Computed values

Pb2Zr3O8 [C2/m] was studied in HSE06+BSE, where its refractive index at 589 nm with excitons equals 2.297.

MgAl2Se4 [I-42m] was studied in G0W0+BSE, where its refractive index at 589 nm with excitons equals 2.370.

SbH4I [P4/nmm] was studied in HSE06+BSE, where its refractive index at 589 nm with excitons equals 2.501.

BeNa2SiSe4 [I-4] was studied in G0W0+BSE, where its refractive index at 589 nm with excitons equals 2.392.

Within HSE06+BSE, Mg6SSe5 [P31m] is found to have a refractive index at 589 nm with excitons of 2.335.

Within HSE06+BSE, lonsdaleite (C) [P63/mmc] is found to have a refractive index at 589 nm with excitons of 2.430. In the lab, C (diamond, Fd-3m) shows a refractive index of 2.42 (visible light).

Mg2Sn3O8 [C2/m] was studied in G0W0+BSE, where its refractive index at 589 nm with excitons equals 1.882.

Mg5HgO6 [C2/m] was studied in HSE06+BSE, where its refractive index at 589 nm with excitons equals 2.009.

Within HSE06+BSE, strontium orthogermanate [Fddd] is found to have a refractive index at 589 nm with excitons of 1.858.